Simulation summary

At the DFT (PBE) level, tetragonal La3Cu2AuBi4 [I-42d, #122] shows a density of 9.75 g/cm³, an energy above competing phases of 3 meV/atom, a cohesive energy of 4.01 eV/atom and a states at Fermi level of 0.02 per eV per atom.
According to r2SCAN+D4, monoclinic Se3Br2 [C2/m, #12] has a density of 3.76 g/cm³ and an energy above competing phases of 108 meV/atom.
At the r2SCAN+D4 level, trigonal AlGe2I7 [P31m, #157] shows a density of 3.61 g/cm³ and an energy above competing phases of 43 meV/atom.
According to DFT (r2SCAN), monoclinic CuFe2O4 [C2/c, #15] has a density of 5.45 g/cm³, an energy above competing phases of 27 meV/atom and a cohesive energy of 4.91 eV/atom. As measured, CuFe2O4 (phase not stated) has a density of 5.42 g/cm³ (X-ray density).
At the r2SCAN+rVV10 level, NiAs-type CoSe [P63/mmc, #194] shows a density of 7.42 g/cm³, an energy above competing phases of 66 meV/atom, a cohesive energy of 4.08 eV/atom and a states at Fermi level of 0.50 per eV per atom. In the lab, it shows a density of 7.65 g/cm³ (NiAs type) and a cohesive energy of 721 kJ/mol (heats of formation).
At the DFT (PBE) level, anti-CdI2-type Ti2O shows a density of 5.02 g/cm³, an energy above competing phases of -31 meV/atom, a cohesive energy of 6.36 eV/atom and a states at Fermi level of 0.34 per eV per atom. Measurements on it find a density of 5 g/cm³ (hexagonal, X-ray density).
According to r2SCAN+rVV10, monoclinic La10Ru5Br4 [C2/m, #12] has a density of 6.39 g/cm³, an energy above competing phases of 39 meV/atom, a cohesive energy of 5.16 eV/atom and a states at Fermi level of 0.50 per eV per atom.
At the r2SCAN+rVV10 level, antifluorite Li2S [Fm-3m] shows a density of 1.67 g/cm³, an energy above competing phases of -793 meV/atom and a cohesive energy of 3.62 eV/atom. In the lab, it shows a density of 1.66 g/cm³ (given as specific gravity) and a cohesive energy of 250.8 kcal/mol (antifluorite).
According to DFT (r2SCAN), rhombohedral Rb3Ac2Ta3O12 [R3, #146] has a density of 7.84 g/cm³, an energy above competing phases of 67 meV/atom and a cohesive energy of 6.38 eV/atom.
According to DFT (r2SCAN), RuV2O6 [P42/mnm] has a density of 5.55 g/cm³, an energy above competing phases of 6 meV/atom and a cohesive energy of 5.78 eV/atom.
According to DFT (r2SCAN), cubic AgTaO3 [Im-3, #204] has a density of 9.22 g/cm³, an energy above competing phases of 0 meV/atom and a cohesive energy of 6.10 eV/atom. In experiments on AgTaO3 (perovskite type), the density is 9.244 g/cm³ (X-ray cell volume).
At the DFT (r2SCAN) level, monoclinic NaLiPbO3 [C2/c, #15] shows a density of 6.64 g/cm³, an energy above competing phases of 24 meV/atom and a cohesive energy of 3.85 eV/atom.
According to DFT (PBE), thenardite (Na2SO4) has a density of 2.55 g/cm³, an energy above competing phases of -129 meV/atom and a cohesive energy of 4.33 eV/atom. In the lab, it shows a density of 2.698 g/cm³ (given as specific gravity) and a cohesive energy of 687.7 kcal/mol (standard atomization enthalpy).
According to r2SCAN+rVV10, monoclinic BiBeCl5 [P21/c, #14] has a density of 3.88 g/cm³, an energy above competing phases of 37 meV/atom and a cohesive energy of 3.25 eV/atom.
According to DFT (r2SCAN), rhombohedral Ba2CrOsO6 [R-3m, #166] has a density of 7.61 g/cm³, an energy above competing phases of 10 meV/atom and a cohesive energy of 5.67 eV/atom.
According to r2SCAN+rVV10, monoclinic BaPt2O4 [C2/m, #12] has a density of 8.91 g/cm³ and a cohesive energy of 5.05 eV/atom.